the insertion channel of the gas-phase SiF2 + SiH2Cl2 reaction leading to SiH2ClSiClF2 was studied in CCSD(T)//ωB97X-D3(BJ) (remark: the same calculation in ωB97M-V missed its lab check on activation energies), where its activation enthalpy at 298 K (from separated reactants, singlet path) equals 63.5 kJ/mol.
the gas-phase reaction Ta(NtBu)Et3 → Ta(NtBu)HEt2 + C2H4 was studied in r²SCAN-D4//PBE0-D3(BJ) (remark: not checked against measurements; the saddle lies below the separated products), where its activation enthalpy at 298 K (one step) equals 118.0 kJ/mol.
Within RPBE//PBE0-D3(BJ), the gas-phase reaction SiCl3OCH(CH2N(CH3)2)(CH3) → CH3N(CH3)CH2CHCH2 + SiCl3OH (remark: the same calculation in ωB97M-V missed its lab check on main-group barriers) is found to have an activation enthalpy at 298 K (one step) of 187.6 kJ/mol.
Within ωB97M(2)//PBE0-D3(BJ), the gas-phase reaction SeHBr → Se + HBr (remark: not checked against measurements; the products need a change of spin) is found to have an activation enthalpy at 298 K (one step) of 216.0 kJ/mol.
the gas-phase reaction LaCp3 + HF → LaCp2F + CpH was studied in PBE0-D3(BJ) (remark: not checked against measurements; the saddle lies below the separated products; the reactants first form a complex; the barrier from the reactants' complex may be much higher), where its activation enthalpy at 298 K (one step, from separated reactants) equals -22.1 kJ/mol and its activation entropy at 298 K and 1 bar (one step, from separated reactants) equals -128 J/(mol K).
the gas-phase reaction HfCl4 + cyclo[NHSiH2NHSiH2] → Hf(cyclo[NSiH2NHSiH2])Cl3 + HCl (second reactant: a molecular model of a silazane ring of two Si; surface modeled: silicon nitride) was studied in PBE0-D3(BJ)//ωB97X-D3(BJ) (remark: not checked against measurements; the saddle lies below the separated products; a structure keeps a stray imaginary mode), where its activation enthalpy at 298 K (from separated reactants, singlet path) equals 36.1 kJ/mol.
the gas-phase reaction HF + Si(OH)3(Si(OH)3) → SiH(OH)3 + SiF(OH)3 (second reactant: a molecular model of an oxygen vacancy, which is an Si-Si bond; surface modeled: silica) was studied in ωB97M-V//ωB97X-D3(BJ) (remark: not checked against measurements), where its activation enthalpy at 298 K (from separated reactants, singlet path) equals 98.9 kJ/mol.
Within ωB97M(2)//PBE0-D3(BJ), the gas-phase reaction SiH3(NEt2) + HF → SiH3F + HNEt2 (remark: not checked against measurements; the barrier from the reactants' complex may be much higher) is found to have an activation enthalpy at 298 K (one step, from separated reactants) of 6.6 kJ/mol.
the gas-phase reaction Zr(NEt2)4 → Zr(NHEt)(NEt2)3 + C2H4 was studied in ωB97M-V//PBE0-D3(BJ) (remark: not checked against measurements), where its activation enthalpy at 298 K (one step) equals 259.9 kJ/mol, its Gibbs energy of activation at 298 K and 1 bar (one step) equals 265 kJ/mol, its Gibbs energy of activation at 500 K and 1 bar (one step) equals 267 kJ/mol and its Gibbs energy of activation at 700 K and 1 bar (one step) equals 268 kJ/mol.
the gas-phase reaction CH3F → CHF + H2 was studied in ωB97M(2)//ωB97M-V (remark: the same calculation in ωB97M-V missed its lab check on main-group barriers), where its activation enthalpy at 298 K (one step) equals 407.1 kJ/mol.
the gas-phase reaction WO(OiPr)4 → W(O)H(OiPr)3 + Me2CO was studied in r²SCAN-D4//PBE0-D3(BJ) (remark: not checked against measurements), where its activation enthalpy at 298 K (one step) equals 168.8 kJ/mol.
the gas-phase reaction HfCl4 + SiH(OSiH3)3 → HfHCl3 + SiCl(OSiH3)3 (second reactant: a molecular model of a hydride; surface modeled: silica) was studied in PW6B95-D3(BJ)//ωB97X-D3(BJ) (remark: not checked against measurements; the saddle lies below the separated products; another of the model's groups binds in the highest saddle, which may lie too low), where its activation enthalpy at 298 K (from separated reactants, singlet path) equals 46.5 kJ/mol.
Within r²SCAN-D4//PBE0-D3(BJ), the gas-phase reaction TeH(vinyl) → Te + C2H4 (remark: not checked against measurements; the products need a change of spin) is found to have an activation enthalpy at 298 K (one step) of 116.7 kJ/mol.
Within optB88-vdW//PBE0-D3(BJ), the gas-phase reaction Al(N(CH3)2)2(hfac) → AlH(N(CH3)2)(hfac) + CH3NCH2 (hfac: hexafluoroacetylacetonate) (remark: the same calculation in ωB97M-V missed its lab check on main-group barriers) is found to have an activation enthalpy at 298 K (one step) of 203.9 kJ/mol.
Within ωB97M(2)//PBE0-D3(BJ), the gas-phase reaction AlH2(OEt) → AlH2(OH) + C2H4 (remark: not checked against measurements) is found to have an activation enthalpy at 298 K (one step) of 267.6 kJ/mol.
Within ωB97M-V//ωB97X-D3(BJ), the gas-phase silylation Al(CH3)2Cl + SiH2Cl2 → Al(SiHCl2)(CH3)Cl + CH4 (remark: not checked against measurements) is found to have an activation enthalpy at 298 K (from separated reactants, singlet path) of 148.4 kJ/mol.
Within CCSD(T)//PBE0-D3(BJ), the gas-phase reaction AlH2F → AlH + HF (remark: not checked against measurements) is found to have an activation enthalpy at 298 K (one step) of 337.4 kJ/mol.
the gas-phase ligand exchange MoO2Cl2 + Zn(C2H5)2 → MoO2(C2H5)Cl + Zn(C2H5)Cl was studied in PBE0-D3(BJ)//ωB97X-D3(BJ) (remark: not checked against measurements), where its activation enthalpy at 298 K (from separated reactants, singlet path) equals 0.8 kJ/mol.
the gas-phase reaction GaH2(SMe) → GaH + MeSH was studied in r²SCAN-D4//PBE0-D3(BJ) (remark: not checked against measurements), where its activation enthalpy at 298 K (one step) equals 202.6 kJ/mol.
Within PW6B95-D3(BJ)//ωB97X-D3(BJ), gas-phase abstraction from Ga(CH3)3 by OH to form Ga(CH2)(CH3)2 and H2O (remark: the same calculation in ωB97M-V missed its lab check on activation energies) is found to have an activation enthalpy at 298 K (from separated reactants, doublet path) of -51.8 kJ/mol.
Within ωB97M-V//ωB97X-D3(BJ), the vapor-phase conversion of SiF4 and AlH3 into SiHF3 and AlH2F by exchange of ligands (remark: not checked against measurements) is found to have an activation enthalpy at 298 K (from separated reactants, singlet path) of -7.9 kJ/mol.
the vapor-phase conversion of MoOCl4 and Zn(C2H5)2 into MoO(C2H5)Cl3 and Zn(C2H5)Cl by exchange of ligands was studied in ωB97M-V//ωB97X-D3(BJ) (ωB97X-V for some structures) (remark: not checked against measurements), where its activation enthalpy at 298 K (from separated reactants, singlet path) equals -19.9 kJ/mol.
the gas-phase reaction Hf(OMe)3(OEt) → Hf(OH)(OMe)3 + C2H4 was studied in CCSD(T)//PBE0-D3(BJ) (remark: not checked against measurements), where its activation enthalpy at 298 K (one step) equals 279.6 kJ/mol.
Within ωB97M(2)//PBE0-D3(BJ), the gas-phase reaction TiCp2(OiPr)2 → TiCp2H(OiPr) + Me2CO (remark: not checked against measurements) is found to have an activation enthalpy at 298 K (one step) of 196.4 kJ/mol.